LiBaCeTe3 (space group Cmcm) | r2SCAN+rVV10 | Vzz at the Li nucleus -0.034 ×10²¹ V/m² | quadrupole asymmetry parameter for lithium 0.30 | modulus of the lithium nuclear quadrupole coupling e²Qq/h 0.033 MHz | highest nuclear quadrupole resonance frequency of lithium 0.017 MHz | Vzz at the Ba nucleus -3.50 ×10²¹ V/m² | quadrupole asymmetry parameter for barium 0.39
Hf3CoRh2 (space group P4/mmm) | r2SCAN meta-GGA | Vzz at the Co nucleus 0.81 ×10²¹ V/m² | quadrupole asymmetry parameter for cobalt 0.00 | modulus of the cobalt nuclear quadrupole coupling e²Qq/h 8.22 MHz | highest nuclear quadrupole resonance frequency of cobalt 1.76 MHz | Vzz at the Rh nucleus -2.83 ×10²¹ V/m² | quadrupole asymmetry parameter for rhodium 0.00